compound & symmetry & theory & enthalpy of formation [eV atom⁻¹] \\
\hline
CoNiAl$_2$ & Fm$\bar{3}$m & SCAN & -0.75 \\